First-principles data

## La2Fe2GeSi in P4mm, Ga substituting for Si, 1 in 4
r2SCAN results
lattice constant a: 4.167 Å
lattice constant c: 7.081 Å
mean distance from the doped site to its 4 nearest neighbours: 2.445 Å
change in volume per atom: 0.531 %

## intermetallic Zr$_2$Fe$_2$In in P4/mbm
PBEsol results
lattice constant a: 7.088 Å
lattice constant c: 3.380 Å

## Pb2Cd2SnSe5 in R-3m
r2SCAN results
lattice constant a: 4.215 Å
lattice constant c: 51.40 Å
density: 7.261 g/cm³
mean distance to the nearest neighbour: 2.943 Å
shortest distance between two atoms: 2.872 Å

## Al$_4$NP$_2$As in Cm
PBEsol results
lattice constant a: 12.27 Å
lattice constant b: 3.709 Å
lattice constant c: 6.418 Å